DFT results

When a Ga atom (bonded to 4 O at 1.83 to 1.86 Å) in reduced-density amorphous InGaZnO4 (ρ = 4.75 g cm⁻³) (no defects, quench #3) is calculated with LAK on r2SCAN geometries (remark: such values missed their lab check; a learned potential made the glass), the quadrupole interaction constant C_Q of the ⁷¹Ga nucleus is 15.6 MHz.